Computed values

stillwellite-type BaBPO₅, T/K = 600 by r2SCAN => median free path (heat carriers) 2.7 nm, median speed (heat carriers) 2.9 km/s, median lifetime (heat carriers) 0.96 ps
Sr2CaO3 (Fddd), at 600 K by r2SCAN => median free path (heat carriers) 35 nm, median speed (heat carriers) 3.5 km/s, median lifetime (heat carriers) 9.1 ps
Mg2Si2AsP3 (C2), at 600 K by r2SCAN => median free path (heat carriers) 79 nm, median speed (heat carriers) 3.6 km/s, median lifetime (heat carriers) 20 ps
Cd2Sn2AsP3 (C2), at 600 K by r2SCAN+rVV10 => median free path (heat carriers) 140 nm, median speed (heat carriers) 2.4 km/s, median lifetime (heat carriers) 49 ps